Calculated properties

Q: What does MACE-MPA-0 (machine-learned potential) give for ordered GaTe0.5Se0.5 (P4mm)?
A: The volume is 24.8 Å³ per atom.